{"compound": "wurtzite GaN", "space_group": "P63mc", "system": "In on Ga's site next to Mn on Ga's site, charge -1, spin 5/2, about Cs symmetry, nucleus: Ga with 4 N at 1.91 to 1.96 Å, 3.23 Å from the atom with the most spin, mean of 2 alike", "method": "DFT-HSE06", "⁶⁹Ga nuclear quadrupole coupling eQV_zz/h [MHz]": -11.8, "η_EFG": 0.22, "Voronoi spin population of the atom [electrons]": 0.007, "s-orbital spin population in the atom's PAW sphere [electrons]": 0.002, "integrated p spin density inside the atomic PAW sphere [electrons]": 0.003, "N_d↑ − N_d↓ in the atom's PAW sphere [electrons]": 0.002}
{"compound": "beta-gallia", "space_group": "C2/m, monoclinic", "system": "complex of a N-on-O substitution and a S-on-O substitution, charge 0, spin 1/2, on the O site with 3 Ga at a mean 1.91 Å and the O site with 3 Ga at a mean 1.87 Å, about C1 symmetry, nucleus: Ga with 4 O at 1.83 to 1.86 Å, 3.29 Å from the atom with the most spin", "method": "PBEsol on HSE06 geometries", "remark": "this charge is never the stable one; the sign means little, as η is near 1", "⁶⁹Ga nuclear quadrupole coupling eQV_zz/h [MHz]": -14.4}